Computed values

[r2SCAN on HSE06 geometries] zinc-blende SiC, platinum dopant on a silicon site, 3C polytype, charge 0, spin 1, about Cs symmetry, nucleus: C with 3 Si at 1.84 to 1.88 Å and 1 Pt at 2.04 Å, 2.04 Å from the atom with the most spin, mean of 2 alike (remark: the ground state is unsure; in a test radical the isotropic part was over 25% off the all-electron value): isotropic HFCC for ¹³C = 13.9 MHz, dipolar ¹³C hyperfine coupling constant T (A∥ = a_iso + 2T) = 7.75 MHz
[HSE06] cubic diamond (C), complex formed by the vacancy and a substitutional silicon atom, charge -1, spin 1/2, about C2h symmetry, nucleus: C with 3 C at 1.51 to 1.54 Å and 1 Si at 1.98 Å, with the most spin, mean of 4 alike: isotropic HFCC for ¹³C = 71.4 MHz, dipolar ¹³C hyperfine coupling constant T (A∥ = a_iso + 2T) = 19.5 MHz, local spin population from Voronoi analysis = 0.168 electrons, spin-up minus spin-down s occupation in the atom's PAW sphere = 0.013 electrons, site-projected net spin of p character (PAW sphere) = 0.106 electrons